Computed values

1. In2S2Te [#109]: r²SCAN0 computed band gap 3.51 eV
2. Mg4LaCd [#123]: WC mean atomic volume 24.1 Å^3/atom
3. TaMo5 [#10], ε_[100] = +1%, uniaxial: PBEsol (remark: doubtful: it relaxed to a cell whose proportions differ from the given one's by over 8%) mean density of states in a window of roughly ±0.2 eV centred on EF 0.503 states/eV per atom, strain-induced change in total energy 1.466 meV/atom, stress along the uniaxial loading direction (positive for tension) 2.845 GPa
4. Rh2CuAl3 [#156]: WC mean density of states in a window of roughly ±0.2 eV centred on EF 0.545 states/eV per atom